formula & symmetry & method & remark & electron effective mass [mₑ] \\
\hline
Mg4HgZnO6 & P-3m1 & mBJ & - & 0.87 \\
Zn4SSe2Te & R3m, rhombohedral & TASK & - & 0.19 \\
Sr2Pb & Fm-3m & GLLB-SC & - & 0.12 \\
NaLiTeO4 & I-4, tetragonal & PBEsol & - & 0.65 \\
MgCdZn4Te6 & P3m1, trigonal & r²SCAN & - & 0.12 \\
Ba5RaAs3I3 & Cm, monoclinic & PBEsol & doubtful & 0.42 \\
Au2CaSiTe4 & I-42m, tetragonal & HSE06 & - & 0.10 \\
PbSnSSe & R3m, rhombohedral & r²SCAN & - & 0.19 \\
YRhH6 & R-3m, rhombohedral & rSCAN & - & 0.53 \\
BaCaCdSb2 & Cmc2_1, orthorhombic & LDA & doubtful: the gap is so narrow that the bands may be inverted & 0.27 \\
Al7GaC2O8 & Cm, monoclinic & LDA & - & 0.40 \\
Al2SiS & I-42d, tetragonal & MS2 & - & 0.35 \\
AuBiOSe & P4/nmm, tetragonal & TASK & - & 0.25 \\
KLiCu2Br4 & I222, orthorhombic & HSE06 & - & 0.47 \\
FrAuS & Cmcm, orthorhombic & r²SCAN & - & 0.29 \\
MgPb4Te2S2Se & C2/m, monoclinic & r²SCAN+rVV10 & - & 0.21 \\